Computed values

We ran r2SCAN+rVV10 on RbGdSe2 [R-3m] and found that its rubidium 4p occupation number per atom is 6.0, its normalized first moment of the occupied Rb 4p projected density of states about the VBM is -10.41 eV, its gadolinium 5d occupation number per atom is 1.8, its gadolinium 4f occupation number per atom is 7.1, its normalized first moment of the occupied Gd 4f projected density of states about the VBM is -4.30 eV and its selenium 4p occupation number per atom is 4.9.